Simulation summary

wurtzite lithium iodide was studied in r2SCAN shifted to the HSE06 gap with spin–orbit coupling, where its n$_{∞}$ equals 1.81, its high-frequency dielectric constant ε$_{∞}$ equals 3.26, its index of refraction n for 589 nm light equals 1.85, its birefringence in the long-wavelength limit equals 0.006, its optical birefringence at 589 nm equals 0.007 and its Abbe's number equals 28. In experiments on LiI (Fm-3m), the refractive index is 1.96 (at 470 nm, Eu-activated) and the electronic permittivity is 3.8. TiLa$_{2}$BaN$_{4}$ (space group Cmcm, orthorhombic) was studied in r2SCAN shifted to the HSE06 gap, where its n$_{a}$(589 nm) equals 2.89, its refractive index along the b axis at 589 nm equals 2.89 and its refractive index along the c axis at 589 nm equals 2.95.